Computed values

* amorphous phase of In-Ga-Zn-O with 1:2:1 cation stoichiometry, Ga atom (bonded to 5 O at 1.86 to 2.03 Å), defect-free quenched configuration #7: HSE06 on r2SCAN geometries (remark: such values missed their lab check; a learned potential made the glass) ⁷¹Ga NMR quadrupolar coupling parameter C_Q -15.5 MHz
* amorphous Ga-Zn oxide (Ga:Zn = 1:1), Ga atom (bonded to 4 O at 1.77 to 1.90 Å), defect-free, quenched sample 4: DFT (r2SCAN) (remark: such values missed their lab check; a learned potential made the glass) ⁷¹Ga NMR quadrupolar coupling parameter C_Q -26.1 MHz, electric field gradient asymmetry parameter 0.79
* indium gallium oxide (amorphous, 1 In per 1 Ga), Ga atom (bonded to 4 O; to 5 O without the defect; 3.29 Å from the defect) at an O vacancy holding one H (charge -1; as H on metal; the missing O was bonded to 2 In and 1 Ga; nearest metals Ga at 1.5 Å, In at 1.8 Å, In at 2.3 Å, Ga at 3.0 Å and Ga at 3.3 Å): HSE06 on r2SCAN geometries (remark: such values missed their lab check; a learned potential made the glass; it may ionize in a larger cell; metals trap two of the electrons, and in HSE06 such forms are almost never as stable as charge +1; the sign means little, as η is near 1) ⁷¹Ga NMR quadrupolar coupling parameter C_Q -18.7 MHz
* amorphous Ga2O3, Ga atom (bonded to 5 O; 3.57 Å from the defect) at interstitial H (charge -1; as H on metal; nearest metals Ga at 1.6 Å, Ga at 2.0 Å, Ga at 3.1 Å, Ga at 3.6 Å and Ga at 3.6 Å): HSE06 on r2SCAN geometries (remark: such values missed their lab check; a learned potential made the glass; usually not the lowest form at this charge) ⁷¹Ga NMR quadrupolar coupling parameter C_Q 9.6 MHz
* amorphous phase of In-Ga-Zn-O with 3:1:1 cation stoichiometry, Ga atom (bonded to 5 O; 3.23 Å from the defect) at an O vacancy with one H 4.0 Å away (charge -1; as H on metal; the missing O was bonded to 2 In and 2 Zn; the metals nearest to the vacant site are Ga at 1.6 Å, In at 1.6 Å, Zn at 2.1 Å, Ga at 3.2 Å and Zn at 3.4 Å): DFT (r2SCAN) (remark: such values missed their lab check; a learned potential made the glass; it may ionize in a larger cell; metals trap two of the electrons, and in HSE06 such forms are almost never as stable as charge +1) ⁷¹Ga NMR quadrupolar coupling parameter C_Q -15.7 MHz, electric field gradient asymmetry parameter 0.68
* amorphous Ga-Zn oxide (Ga:Zn = 5:1), Ga atom (bonded to 5 O; to 6 O without the defect; 3.35 Å from the defect) at an O vacancy (charge 0; the missing O was bonded to 3 Ga; nearest metals Ga at 1.5 Å, Ga at 1.5 Å, Ga at 2.0 Å, Ga at 3.2 Å and Zn at 3.3 Å): DFT (r2SCAN) (remark: such values missed their lab check; a learned potential made the glass) ⁷¹Ga NMR quadrupolar coupling parameter C_Q 24.5 MHz, electric field gradient asymmetry parameter 0.07
* indium gallium oxide (amorphous, 2 In per 1 Ga), Ga atom (bonded to 5 O at 1.86 to 2.08 Å) (the lower in coupling of 2 such), defect-free quenched configuration #4: HSE06 on r2SCAN geometries (remark: such values missed their lab check; a learned potential made the glass) ⁷¹Ga NMR quadrupolar coupling parameter C_Q -26.0 MHz
* indium gallium oxide (amorphous, 1 In per 2 Ga), Ga atom (bonded to 5 O at 1.91 to 2.00 Å), defect-free quenched configuration #3: HSE06 on r2SCAN geometries (remark: such values missed their lab check; a learned potential made the glass) ⁷¹Ga NMR quadrupolar coupling parameter C_Q -13.4 MHz
* gallium zinc oxide (amorphous, 1 Ga per 5 Zn), Ga atom (neighbours O at 1.84, 1.85 and 1.86 Å; H at 1.62 Å; nearest metal Zn at 3.02 Å; 1.62 Å from the defect) at an O vacancy holding two H (charge +2; as one H on metal and a hydroxyl; the missing O was bonded to 2 Ga and 1 Zn; nearest metals Ga at 1.7 Å, Zn at 2.0 Å, Ga at 2.9 Å, Zn at 3.0 Å and Ga at 3.3 Å): LAK on r2SCAN geometries (remark: such values missed their lab check; a learned potential made the glass) ⁷¹Ga NMR quadrupolar coupling parameter C_Q 7.9 MHz, electric field gradient asymmetry parameter 0.63
* gallium zinc oxide (amorphous, 2 Ga per 1 Zn), Ga atom (bonded to 4 O; 3.12 Å from the defect) at an O vacancy holding one H (charge +1; as H on metal; the missing O was bonded to 2 Ga and 1 Zn; nearest metals Ga at 1.6 Å, Zn at 2.4 Å, Ga at 2.4 Å, Ga at 3.1 Å and Ga at 3.1 Å): DFT (r2SCAN) (remark: such values missed their lab check; a learned potential made the glass; the sign means little, as η is near 1) ⁷¹Ga NMR quadrupolar coupling parameter C_Q -11.8 MHz, electric field gradient asymmetry parameter 0.95
* amorphous phase of In-Ga-Zn-O with 1:4:1 cation stoichiometry, Ga atom (bonded to 4 O at 1.83 to 1.91 Å) (the 3rd highest in coupling of 3 such), defect-free quenched configuration #8: HSE06 on r2SCAN geometries (remark: such values missed their lab check; a learned potential made the glass) ⁷¹Ga NMR quadrupolar coupling parameter C_Q -20.7 MHz
* amorphous phase of In-Ga-Zn-O with 2:3:1 cation stoichiometry, Ga atom (with a share of the trapped electrons; neighbours O at 1.88, 1.90 and 1.95 Å; nearest metal In at 2.63 Å; 1.7 Å from the defect) at an O vacancy (charge 0; the missing O was bonded to 1 In, 2 Ga and 1 Zn; nearest metals In at 1.6 Å, Ga at 1.7 Å, Ga at 2.3 Å, Zn at 2.8 Å and Ga at 3.4 Å): LAK on r2SCAN geometries (remark: such values missed their lab check; a learned potential made the glass) ⁷¹Ga NMR quadrupolar coupling parameter C_Q -14.6 MHz, electric field gradient asymmetry parameter 0.39
* amorphous In-Ga oxide (In:Ga = 1:5), Ga atom (bonded to 5 O; 2.77 Å from the defect) at interstitial H (charge +1; as a hydroxyl; nearest metals Ga at 2.5 Å, Ga at 2.6 Å, In at 2.8 Å, Ga at 2.8 Å and In at 2.9 Å): LAK on r2SCAN geometries (remark: such values missed their lab check; a learned potential made the glass) ⁷¹Ga NMR quadrupolar coupling parameter C_Q 13.9 MHz
* underdense amorphous InGaZnO₄ of density 5.24 g/cm³, Ga atom (bonded to 4 O; 3.93 Å from the defect) at an O vacancy with one H 2.6 Å away (charge -1; as H on metal; the missing O was bonded to 2 In and 2 Zn; the metals nearest to the vacant site are In at 1.6 Å, In at 2.0 Å, Zn at 2.2 Å, Zn at 2.3 Å and Ga at 3.4 Å): HSE06 on r2SCAN geometries (remark: such values missed their lab check; a learned potential made the glass; metals trap two of the electrons, and in HSE06 such forms are almost never as stable as charge +1) ⁷¹Ga NMR quadrupolar coupling parameter C_Q 12.9 MHz
* amorphous phase of In-Ga-Zn-O with 3:2:1 cation stoichiometry, Ga atom (bonded to 4 O at 1.82 to 1.89 Å), defect-free quenched configuration #6: HSE06 on r2SCAN geometries (remark: such values missed their lab check; a learned potential made the glass) ⁷¹Ga NMR quadrupolar coupling parameter C_Q 13.8 MHz
* amorphous In-Ga-Zn oxide (In:Ga:Zn = 2:1:2), Ga atom (bonded to 5 O; 3.75 Å from the defect) at an O vacancy (charge 0; the missing O was bonded to 2 In and 1 Zn; nearest metals In at 1.9 Å, Zn at 2.3 Å, Zn at 2.6 Å, In at 2.7 Å and Zn at 3.2 Å): LAK on r2SCAN geometries (remark: such values missed their lab check; a learned potential made the glass; it may ionize in a larger cell) ⁷¹Ga NMR quadrupolar coupling parameter C_Q 21.7 MHz